Computed values

compound, symmetry, system, functional, remark, result
Ag2Cu2Cd2SnGeSe8, "C2, No. 5", -, GGA-PBEsol, -, volume 24.9 Å³/atom
ReSeTe, -, sheet, r²SCAN, -, electron affinity 3.84 eV
intermetallic Pt7Cu5, "Pmm2, No. 25", "neutral vacancy on the Cu sublattice (V_Cu) (next to 6 Cu and 6 Pt), 36 atoms per supercell", HSE, -, density of states within about 0.4 eV of the Fermi level 0.478 states/eV per atom
SrCaGa4, F-43m, -, r²SCAN, -, formation energy -0.45 eV/atom
intermetallic Mg14GaSn, "P-6m2, No. 187", "neutral antisite Ga on the Mg sublattice (Ga_Mg) (next to 12 Mg), 32-atom supercell, referenced to the pure elements", HSE, doubtful: it includes the strain energy of another functional's geometry, formation energy -0.40 eV
intermetallic Rh2Sn, "Pnma, No. 62", -, r²SCAN, -, formation energy -0.37 eV/atom
Mg4La2NiAu, Amm2, "neutral La interstitial, 32-atom cell, from the pure elements", HSE, doubtful: it includes the strain energy of another functional's geometry, formation energy 2.62 eV
Cu2Sb2Se5, -, "neutral vacancy on the Sb sublattice (V_Sb) in a sheet, 36 atoms per supercell", r2SCAN+SOC, doubtful, work function 5.56 eV
Cu2ZnSiSe2Te2, "C2, No. 5", "Ge substitutional on Si (Ge_Si), sublattice concentration 1/4", r²SCAN, -, lattice constant a 12.80 Å; lattice constant b 5.777 Å; lattice constant c 5.754 Å; mean distance from the doped site to its 4 nearest neighbours 2.522 Å; change in volume per atom 0.670 %
Ti3Se4, P63/m, "Al substituting for Ti, 1 in 12", vdW-DF2, doubtful: it includes the strain energy of another functional's geometry, substitution energy 1.51 eV
Sc2SbTe, "P4/mmm, No. 123", -, GGA-PBEsol, -, density of states within about 0.2 eV of the Fermi level 0.482 states/eV per atom; mean Fermi velocity 5.483 10⁵ m/s; shear modulus (Hill average) 39.86 GPa; Young's modulus (Hill average) 101.0 GPa; elastic constant C11 120.7 GPa; elastic constant C12 75.53 GPa
intermetallic V3Cr5(110) slab, "P4/mmm, No. 123", thickness t = 10.1 Å, GGA-PBEsol, -, density of states within about 0.2 eV of the Fermi level 0.894 states/eV per atom
intermetallic Ru2NiAgAl6, "Amm2, No. 38", "neutral vacancy on the Ru sublattice (V_Ru) (next to 1 Ag, 9 Al and 4 Ru), 30-atom supercell, referenced to the pure elements", OFR2, doubtful: it includes the strain energy of another functional's geometry, formation energy 1.87 eV
lanthanum yttrium tin oxide La2Y4Sn3O2, "I4/mmm, No. 139", -, GGA-PBEsol, -, density of states within about 0.4 eV of the Fermi level 0.543 states/eV per atom; shear modulus (Hill average) 42.73 GPa; Young's modulus (Hill average) 107.9 GPa; elastic constant C11 135.9 GPa; elastic constant C12 67.00 GPa; elastic constant C13 36.08 GPa
zirconium iridium arsenide ZrIrAs, "P31m, No. 157", "neutral vacancy on the As sublattice (V_As) (next to 6 Ir and 3 Zr), 27-atom supercell, referenced to the pure elements", GGA-PBEsol, -, formation energy 0.35 eV
intermetallic Mg3La3IrPd2(10-10) slab, "P-62m, No. 189", thickness t = 19.4 Å, vdW-DF-C09, -, density of states within about 0.2 eV of the Fermi level 0.723 states/eV per atom
C40 CrSi2, -, "Lu substitutional on Cr (Lu_Cr), sublattice concentration 1/9", HSE, -, computed gap between filled and empty levels 0.000 eV
V6WGe, Amm2, "neutral Ge-on-V antisite (site 3 of 4), 32-atom cell, from the pure elements", BEEF-vdW, doubtful: it includes the strain energy of another functional's geometry, formation energy 0.52 eV
intermetallic LaScGa6, "P4/mmm, No. 123", "Al substitutional on Ga (Al_Ga) (next to 8 Ga, 2 La and 2 Sc), sublattice concentration 1/24", r²SCAN, "doubtful: the cells may differ in a second way, such as a distortion that only some of them made, so their differences needn't come from the stated change", substitution energy 0.06 eV
titanium tantalum niobium carbide Ti4Ta3NbC8, "P-1, No. 2", "neutral vacancy on the Ti sublattice (V_Ti) (site 2 of 2), 32-atom supercell, referenced to the pure elements", PET-OMAD-S (machine-learned potential), -, formation energy 7.04 eV
SbNO, "Cc, No. 9", -, vdW-DF2, -, hole mass (harmonic mean over directions) 2.576 m_e
cobalt aluminum germanide Co2AlGe, "P4/mmm, No. 123", "In substitutional on Ge (In_Ge), sublattice concentration 1/8", DFT-LDA, "doubtful: the cells may be in different spin or electronic states, so their differences needn't come from the stated change", density of states within about 0.4 eV of the Fermi level 0.656 states/eV per atom
intermetallic Mg2HfGa5(100) slab, "I4/mmm, No. 139", thickness t = 10.0 Å, HSE, doubtful: it includes the strain energy of another functional's geometry, surface energy 0.94 J/m2
Ta4Co5, -, "(100) film, about 12 Å thick ({110} on the underlying cubic axes)", v2-sregTM, -, work function 4.08 eV
tungsten molybdenum chromium nitride WMo2CrN4, "P3m1, No. 156", "Ti substitutional on Cr (Ti_Cr) (site 2 of 2), 25% Ti-doped", GGA-PBEsol, -, density of states within about 0.4 eV of the Fermi level 0.472 states/eV per atom
titanium tungsten silicide TiW4Si10, "I4/mmm, No. 139", "Cr substitutional on W (Cr_W) (site 1 of 2), 25% Cr-doped", r²SCAN, -, density of states within about 0.4 eV of the Fermi level 0.190 states/eV per atom
FrPbCO3F(11-20) slab, "P-6m2, No. 187", thickness t = 5.4 Å, HSE, -, mean distance to the nearest neighbour 1.853 Å; distance between the film's outermost nuclei 4.581 Å; shortest distance between two atoms 1.256 Å
hafnium silicide Hf3Si2, "P4/mbm, No. 127", "(100) surface, thickness t = 10.5 Å", HSE, -, computed band gap 0.00 eV
CaZnIn5, P4/mmm, "Hf substituting for Ca, 1 in 4", rev-vdW-DF2, doubtful: it includes the strain energy of another functional's geometry, substitution energy 1.57 eV
WMoSiGe3, "Amm2, No. 38", -, BEEF-vdW, -, density of states within about 0.4 eV of the Fermi level 0.217 states/eV per atom
W6Mo, I4/mmm, "(001) surface, 11.0 Å film", r²SCAN, -, density of states within about 0.2 eV of the Fermi level 0.835 states/eV per atom
intermetallic BaZnAl3, "I4mm, No. 107", -, rev-vdW-DF2, -, density of states within about 0.4 eV of the Fermi level 0.333 states/eV per atom